With r²SCAN, we obtain for IrMo deposited on Al2O3 (remark: a learned potential made the glass) a work function of the parted electrode of 4.35 eV and a unrelaxed work of separation of 2.26 J/m².
With r²SCAN, we obtain for BiW deposited on HfO2 (remark: a learned potential made the glass) a work function of the parted electrode of 4.04 eV and a unrelaxed work of separation of 0.211 J/m².
Calculations on Cu3Hf deposited on Al2O3 with r²SCAN (remark: a learned potential made the glass) yield a work function of the parted electrode of 3.97 eV and a unrelaxed work of separation of 1.80 J/m².
Calculations on Bi3Ni on amorphous HfO2 with r²SCAN (remark: a learned potential made the glass) yield a work function of the parted electrode of 4.05 eV and a unrelaxed work of separation of 0.163 J/m².